DFT results

Al(CH3)3I* → Al(CH3)2I* + CH3* on the Al/Cu-terminated η2-CuAl(001) surface, indexed with b < c < a
functional: RPBE//rev-vdW-DF2
remark: this method puts whole depositions too far uphill
reaction energy (each species adsorbed separately): -0.60 eV

α-cristobalite SiO2(101) surface with 4.9 single silanol groups/nm², reaction O-SiH2(NHtBu)* + MeOH → O-SiH2(OMe)* + tBuNH2 (co-reactant's ligand exchange; following O-H* + SiH2(NHtBu)2 → O-SiH2(NHtBu)* + tBuNH2; the grafted Si is bonded to one O of the surface), 1.63 nm² cell
functional: rev-vdW-DF2//r²SCAN+rVV10
remark: not checked against measurements; the by-product is still bonded
reaction energy (from the separated reactants to the adsorbed products, before desorption): -0.33 eV
desorption energy of the gaseous product: 0.22 eV

clean amorphous Al2O3 surface, ligand transfer O* + NbF5 → O-NbF4* + F*, which hands F to a top Al atom (originally bonded to 3 O), 1.11 nm² cell
functional: rev-vdW-DF2//r²SCAN+rVV10
remark: not checked against measurements; one patch of a glass that a learned potential made; the ligand ends on another atom
reaction energy (from the separated reactants to the product, at the best site found): -3.29 eV

Si(100)-(2×1), with one F on each dimer atom, etch step (*Si)2(*SiF)CF + F(g) → (*Si)(*SiF)CF2 + *Si• (F• breaking the C-Si back bond, from the C side; C in place of the reacting Si atom), 1.18 nm² cell
functional: r²SCAN+rVV10
remark: not checked against measurements
reaction energy (from the separated reactants to the product): -2.16 eV

reaction Al(acac)(CH3)* → Al(acac)* + CH3* on Al/Cu-terminated θ-CuAl2(101), acac: acetylacetonate
functional: r²SCAN+rVV10//rev-vdW-DF2
remark: this method puts whole depositions too far uphill
reaction energy (each species adsorbed separately): 0.62 eV

elementary step *SiBr2Cl → *SiBrCl + *Br over Sc/Si-terminated ScSi(010) (lattice parameters ordered c < a < b)
functional: RPBE//rev-vdW-DF2
remark: not checked against measurements
reaction energy (each species adsorbed separately): -1.23 eV

bare Ti(0001), reaction ZnEt2 → ZnEt* + Et* (dissociative adsorption), 1.19 nm² cell
functional: r²SCAN+rVV10
remark: not checked against measurements; r2SCAN+rVV10's magnetism here may be an artefact
reaction energy (from the separated reactants to the product): -2.69 eV
reaction energy (from the separated reactants to the product, at the best site found): -2.99 eV

the reaction Co(tmeda)Cl2* → Co(CH3N(CH3)CH2CHN(CH3)CH3)Cl2* + H* on Co/Si-terminated CoSi2(110), tmeda: tetramethylethylenediamine
functional: r²SCAN+rVV10//rev-vdW-DF2
remark: this method puts whole depositions too far uphill
reaction energy (each species adsorbed separately): -0.13 eV

the reaction SiF4* → SiF3* + F* on Si-terminated MnP-type RhSi(011) (axes b < a < c) precovered with 15.2 Si per nm², 1.58 nm² cell
functional: r²SCAN+rVV10//rev-vdW-DF2
remark: not checked against measurements
reaction energy (each species adsorbed separately): -0.75 eV

the reaction Rh(C2H4)(acac)* → Rh(C2H4)* + acac* on Rh(100), acac: acetylacetonate
functional: optB88-vdW//rev-vdW-DF2
remark: this method puts whole depositions too far uphill
reaction energy (each species adsorbed separately): 0.16 eV

clean (2×2)-reconstructed InAs(111)B surface, reaction In(CH3)3(g) → In(CH3)2* + CH3* (dissociative adsorption) at two atoms of one trimer (bare As and bare As), 1.92 nm² cell
functional: rev-vdW-DF2//r²SCAN+rVV10
remark: not checked against measurements; other bonds change too
reaction energy (from the separated reactants to the product): -0.37 eV

SnO2 in the amorphous state, reaction Sn-O + NH3 → Sn-NH2 + H-O of one molecule with one Sn-O bond, at one 2.06 Å bond picked as typical, with the attacked Sn bonded to 5 O, and the leaving O to 3 Sn at angles of 119° and 131° to the bond
functional: r²SCAN+rVV10
remark: this method missed its lab check on reaction energies; a learned potential made the glass; other bonds change too; the search is unsure in glasses with a metal
reaction energy (from the free gas and the empty glass, negative if favourable): 1.97 eV

ZnCl2* → ZnCl* + Cl* on Ru(0001) precovered with 15.7 Zn/nm², 1.02 nm² cell
functional: rev-vdW-DF2
remark: this method puts whole depositions too far uphill
reaction energy (each species adsorbed separately): -0.14 eV

splitting of chemisorbed NiI2 into adsorbed NiI and an iodine adatom on Al-terminated NiAl(100)
functional: optB88-vdW//rev-vdW-DF2
remark: this method puts whole depositions too far uphill
reaction energy (each species adsorbed separately): -0.17 eV

amorphous SiOCN with 11% H (modelled as Si40O40N18C10H14), reaction Si-C + HCl → Si-Cl + H-C of one molecule with one Si-C bond, at one 1.98 Å bond picked for a low transition state, with the attacked Si bonded to 3 O and 1 C, and the leaving C to 2 H and 2 Si at angles of 101°, 102° and 140° to the bond
functional: rev-vdW-DF2 on r²SCAN+rVV10 geometries
remark: the same calculation in r2SCAN+rVV10 missed its lab check on reaction energies; the glass is a bond-switching model; includes a lasting rearrangement of the glass
reaction energy (from the free gas and the empty glass, negative if favourable): -2.24 eV

the reaction SiI4* → SiI3* + I* on Mo/Si-terminated tetragonal MoSi2(110)
functional: RPBE//rev-vdW-DF2
remark: not checked against measurements
reaction energy (each species adsorbed separately): -0.85 eV

HfAl2O5 in the amorphous state, reaction Al-O + HCl → Al-Cl + H-O of one molecule with one Al-O bond, at one 1.99 Å bond picked for a low transition state, with the attacked Al bonded to 5 O, and the leaving O to 2 Al and 1 Hf at angles of 86° and 130° to the bond
functional: PBE0-D3(BJ) on r²SCAN+rVV10 geometries
remark: the same calculation in r2SCAN+rVV10 missed its lab check on reaction energies; a learned potential made the glass; other bonds change too; the search is unsure in glasses with a metal; the molecule falls apart with no barrier
reaction energy (from the free gas and the empty glass, negative if favourable): -0.55 eV

splitting of chemisorbed CH3C(CH2)CH3 into adsorbed CH3C(CH)CH3 and a hydrogen adatom on Si-terminated Mo5Si3(110)
functional: RPBE//rev-vdW-DF2
remark: not checked against measurements
reaction energy (each species adsorbed separately): 0.33 eV

surface step CCH2CHCCCHCHC* + O* → CCHCHCCCHCHC* + OH* on the (100) face of iridium
functional: RPBE//rev-vdW-DF2
remark: not checked against measurements
reaction energy (each species adsorbed separately): -0.13 eV

the reaction Ni(CO)2* → Ni(CO)* + CO* on Al-terminated Ni2Al3(10-11)
functional: rev-vdW-DF2
remark: this method puts whole depositions too far uphill
reaction energy (each species adsorbed separately): 0.27 eV

La2Si2O7 in the amorphous state, reaction Si-O + HF → Si-F + H-O of one molecule with one Si-O bond, at one 1.61 Å bond picked as typical, with the attacked Si bonded to 4 O, and the leaving O to 1 Si and 3 La at angles of 94°, 96° and 145° to the bond
functional: rev-vdW-DF2 on r²SCAN+rVV10 geometries
remark: the same calculation in r2SCAN+rVV10 missed its lab check on reaction energies; a learned potential made the glass; other bonds change too; the search is unsure in glasses with a metal; the attacked bond doesn't fully break
reaction energy (from the free gas and the empty glass, negative if favourable): 0.63 eV

the reaction Al(N(CH3)2)Cl2* → Al(N(CH3)2)Cl* + Cl* on Al/Ru-terminated RuAl(110)
functional: optB88-vdW//rev-vdW-DF2
remark: this method puts whole depositions too far uphill
reaction energy (each species adsorbed separately): 0.13 eV

a-SiOC (9 at.% C, H-free, Si42C10O64 supercell), reaction Si-O + H2S → Si-SH + H-O of one molecule with one Si-O bond, at one 1.66 Å bond picked as typical, with the attacked Si bonded to 3 O and 1 C, and the leaving O to 2 Si at an angle of 129° to the bond
functional: rev-vdW-DF2 on r²SCAN+rVV10 geometries
remark: the same calculation in r2SCAN+rVV10 missed its lab check on reaction energies; the glass is a bond-switching model; other bonds change too
reaction energy (from the free gas and the empty glass, negative if favourable): 1.83 eV

HfF4(100), ligand transfer F* + Al(CH3)3 → CH3* + AlF(CH3)2, which hands CH3 to a top Hf atom (originally bonded to 6 F; already with 1 CH3 in place of as many F), 1.52 nm² cell
functional: RPBE//r²SCAN+rVV10
remark: not checked against measurements; the product has a lower form
reaction energy (from the most strongly bound state found to the separated products): 0.67 eV

cyclo[C(CH3)(NCH3)N(CH3)Si]* → SiN(C(CH3)(NCH3))(CH3)* on Ni(111)
functional: RPBE//rev-vdW-DF2
remark: not checked against measurements; a bond is so stretched that an adsorbate may be little more than its pieces
reaction energy (each species adsorbed separately): -1.08 eV

the reaction CH3C(C)NCCHN* → CH3C(C)NC* + HCN* on Al/Co-terminated CoAl(110) precovered with 3.3 AlCl per nm², 0.91 nm² cell
functional: rev-vdW-DF2
remark: not checked against measurements
reaction energy (each species adsorbed separately): -0.80 eV

fivefold-coordinated site on ScF3(100), ligand transfer F* + HCOOH → HCOO* + HF, which hands HCOO to a top Sc atom (originally bonded to 5 F), 1.62 nm² cell
functional: rev-vdW-DF2//r²SCAN+rVV10
remark: not checked against measurements; the product has a lower form
reaction energy (from the separated reactants to the separated products): -0.01 eV
desorption energy of the gaseous product: 1.23 eV

H-terminated Ge(001)-(2×1) except at the reaction site, reaction SiH2Cl2(g) → SiH2Cl* + Cl* (dissociative adsorption; SiH2Cl goes to the Ge atom and Cl to the B atom) at the two atoms of one dimer (bare Ge and bare B), 2.56 nm² cell
functional: RPBE//r²SCAN+rVV10
remark: not checked against measurements; its electronic state is in doubt
reaction energy (from the separated reactants to the product): -0.67 eV

cleavage of AlFI* into AlF* + I* on a D0₂₃ ZrAl3(110) slab terminated by Al
functional: RPBE//rev-vdW-DF2
remark: this method puts whole depositions too far uphill
reaction energy (each species adsorbed separately): 0.01 eV

H-covered AlN(000-1), reaction GaCl3(g) + H* → GaCl2* + HCl(g) (exchange with a surface group; the molecule's Cl atom bonds to the surface group's H atom, and the rest of the molecule stays on the surface) at a surface N atom, H on three top atoms in four, 1.00 nm² cell
functional: HSE06-D3(BJ)//r²SCAN+rVV10
remark: not checked against measurements
reaction energy (from the separated reactants to the separated products): -0.52 eV

β-Si3N4(0001) with 6.0 NH2 and 6.0 NH per nm², reaction N-SiH2(NHtBu)* + NH2 → N-SiH2(NH2)* + NHtBu (ligand's substitution by a radical; following N-H* + SiH2(NHtBu)2 → N-SiH2(NHtBu)* + tBuNH2; the grafted Si is bonded to one NH of the surface), 1.50 nm² cell
functional: r²SCAN+rVV10
remark: not checked against measurements
reaction energy (from the separated reactants to the separated products): -0.27 eV
reaction energy (from the separated reactants to the adsorbed products, before desorption): -0.67 eV
desorption energy of the gaseous product: 0.40 eV

SiBrCl3(ads) → SiBrCl2(ads) + Cl(ads) on clean Si-terminated ZrSi2(021), axes c < a < b
functional: optB88-vdW//rev-vdW-DF2
remark: not checked against measurements
reaction energy (each species adsorbed separately): -1.63 eV